Crystal & Symmetry & Case & Theory & Remark & ΔE$_{sub}$ [eV] \\
\hline
trigonal TlPd$_2$Se$_3$ & P-3m1, no. 164 & Pb atom occupying a Tl lattice site, 1 of 6 replaced & MACE-MPA-0+D3(BJ) (machine-learned potential) & - & -0.1 \\
monoclinic hafnium germanate & C2/c, no. 15 & Pb atom occupying a Hf lattice site, 1 of 4 replaced & PBEsol & doubtful: it relaxed to a cell whose proportions differ from the given one's by over 8% & 8.8 \\
orthorhombic LuH$_2$O$_2$Cl & Pnma, no. 62 & Br atom occupying a Cl lattice site, 1 of 8 replaced & r2SCAN & - & 0.6 \\
KRhTe2 & R3m & Sn substituting for Rh, 1 in 7 & PET-OMat-S (machine-learned potential) & - & 0.4 \\
tetragonal Ir$_5$TiMg$_2$B$_2$ & P4/mbm, no. 127 & N atom occupying a B lattice site, 1 of 8 replaced & MS-B86bl & doubtful: it includes the strain energy of another functional's geometry & 4.2 \\
trigonal TaHf$_2$S$_4$Se$_2$ & P-3m1, no. 164 & P atom occupying a S lattice site (site 2 of 2), 1 of 16 replaced & rVV10 & doubtful & 2.3 \\
orthorhombic tantalum pentoxide & Cmmm, no. 65 & Se atom occupying an O lattice site (site 3 of 3), 1 of 30 replaced & PBEsol & - & 4.7 \\
monoclinic Al$_3$PAs$_2$ & Pm, no. 6 & C atom occupying a P lattice site (site 1 of 2), 1 of 8 replaced & r2SCAN+D3(BJ)+SOC & - & 2.6 \\
tetragonal Au$_2$LaGe$_2$ & I4/mmm, no. 139 & Ag atom occupying an Au lattice site, 1 of 10 replaced & PBEsol & - & 0.3 \\
monoclinic fergusonite lutetium niobate & - & Sn atom occupying a Lu lattice site, 1 of 4 replaced & PET-OMat-S (machine-learned potential) & - & 7.0 \\
ZnO2 & Pa-3 & Pd substituting for Zn, 1 in 16 & r2SCAN+rVV10 & - & 2.8 \\
orthorhombic Li$_2$KAs & Pmmn, no. 59 & Zn atom occupying a Li lattice site, 1 of 32 replaced & PBEsol & - & 1.3 \\